DFT results

hydroxylated α-cristobalite SiO2(101) with 4.9 single silanols per nm², reaction O-SiHCl2* + O3 → O-SiCl2(OOOH)* (oxidant's insertion; following O-H* + SiHCl3 → O-SiHCl2* + HCl; the grafted Si is bonded to one O of the surface), 1.63 nm² cell by r²SCAN+rVV10 → d(Si–O) at the TS (bond formed) 3.46 Å, d(H–O) at the TS (bond formed) 1.32 Å, TS bond length of the Si–H bond that is cleaved 1.65 Å, lower bound on the size of the imaginary frequency along the reaction coordinate at the TS 841 cm⁻¹